Within HSE06-D3(BJ)//r2SCAN+rVV10, tricarbonyl(2,3-dimethylbutadiene)ruthenium adsorbed on a full inhibitor layer of acetic acid (bound by AcOH + OH* → C2H3O2* + H2O; 3.4 per nm²) on amorphous SiO2 with 4.1 OH per nm² (1.45 nm² cell) (remark: not checked against measurements; one patch of a glass that a learned potential made; the slab has a lower form) is found to have a molecular adsorption energy (negative if bound) of -0.78 eV. Within HSE06 hybrid DFT, an interstitial H atom (H$_{i}$) in diamond-cubic germanium (Fd-3m, cubic) (total magnetic moment 0 μB for q = +1 and 1 μB for q = 0) (remark: one charge is never the lowest (negative U); such energies were too low in their lab check) is found to have a vertical photoionization energy (electron release from charge 0) of 0.12 eV and a vertical emission energy if radiative (hole capture at charge 0) of 0.67 eV. Within DFT (PBEsol), wurtzite Al$_{0.75}$Sc$_{0.25}$N with 16.7% La on the cation sublattice ((0001) monodomain film, in-plane biaxial strain +1%, a single quasi-random Al$_{28}$Sc$_{12}$La$_8$N$_{48}$ configuration) (remark: not checked against measurements) is found to have a piezoelectric constant e33 of 2.45 C/m², a piezoelectric constant e31 of -0.66 C/m², a piezoelectric constant e15 of -0.49 C/m² and a piezoelectric constant e31,f of a clamped film of -2.19 C/m². The reaction O-H* + Ru(tmm)(CO)3 → O-Ru(CO)3(tmm·H)* (Ru(tmm)(CO)3 = tricarbonyl(trimethylenemethane)ruthenium) at a full inhibitor layer of trimethoxy(propyl)silane (bound by Si(nPr)(OMe)3 + H* → SiC5H13O2* + CH4O; 2.0 per nm²) on amorphous TiO$_2$ with 4.1 OH per 100 Å² of surface (surface cell area 1.46 nm², p = 10 Pa) was studied in transition-state theory on rev-vdW-DF2//r2SCAN+rVV10 (remark: not checked against measurements; one patch of a glass that a learned potential made; the product can fall back, so it assumes a further step that takes 1 s; with estimated vibrations), where its log10 of the net rate per site in s⁻¹, ignoring competing reactions (150 °C) equals -19.0, its log10 of the net rate per site in s⁻¹, ignoring competing reactions (250 °C) equals -15.7 and its log10 of the net rate per site in s⁻¹, ignoring competing reactions (350 °C) equals -14.8. Within optB88-vdW//r2SCAN+rVV10, tetrakis(dimethylamido)hafnium adsorbed on a full inhibitor layer of aniline (bound by aniline → C6H6N* + ½ H2; 4.3 per nm²), less one molecule per cell, on bare NiAl(110) slab (lateral cell area: 0.92 nm²) (remark: not checked against measurements; crowded by its periodic images) is found to have a molecular adsorption energy (negative if bound) of -1.09 eV. Within PBE0-D3(BJ), gaseous BEt3 is found to have a dipole moment of 0.01 D, a HOMO energy of -7.89 eV, a calculated HOMO-LUMO gap of 7.68 eV, a zero-point energy of 523.2 kJ/mol, a standard entropy at 298 K of 398 J/(mol K) and a harmonic wavenumber of the strongest infrared band of 3110 cm-1. the aqueous cleavage of the Si-H bond of Si(SiH3)3-H (a cluster model of silicon) by HF with HCl (3 further explicit waters, etchant at 1 mol/L, its parts already together, direct path with no adduct) was studied in PBE0-D3(BJ)/SMD//B3LYP-D4 (remark: this method missed its lab check), where its Gibbs energy barrier at 25 °C (largest rise from the reactants or any minimum reached first) equals 102.9 kJ/mol and its log10 of the Eyring rate per bond in s⁻¹ (25 °C, 1 mol/L of preassociated etchant) equals -5.2. Substitutional Co on the Al site (Co$_{Al}$) in α-aluminum(III) oxide (R-3c, rhombohedral) (charge state -1, 3 unpaired electrons, free-carrier scattering neglected, defect concentration 1 × 10²⁰ cm⁻³, directionally averaged) was studied in HSE06 (partly with r2SCAN force constants) + T-matrix and Boltzmann transport (remark: the same calculation in r2SCAN missed its lab check on dopants that give free carriers; the defect's scattering is probably a little low; leaves out scattering by the defect's spin or reorientation), where its lattice thermal conductivity at 300 K (free paths limited by boundaries to 20 nm) equals 11.3 W/(m K), its lattice thermal conductivity at 300 K (free paths limited by boundaries to 100 nm) equals 18.0 W/(m K) and its lattice thermal conductivity at 300 K (free paths limited by boundaries to 1000 nm) equals 26.3 W/(m K).